Q: What does SCAN give for HfGeSi2O8 in P3m1 (remark: doubtful: it includes the strain energy of another functional's geometry)?
A: The energy of formation is -2.7 eV/atom.

Task: estimate the DFT (r2SCAN) result for A-type Lu2O3 (remark: doubtful: it includes the strain energy of another functional's geometry).
Answer: energy of formation -3.8 eV/atom
As measured, Lu2O3 (body-centred cubic, Ia-3) has a formation enthalpy of -448.9 kcal/mol (298.15 K).

Q: What does PBEsol+D3(BJ) give for LiCuH2 in P4/mmm?
A: The energy of formation is -0.2 eV/atom.

Task: estimate the PBE+D3(BJ) result for AuGaS2 in P3m1.
Answer: energy of formation -0.3 eV/atom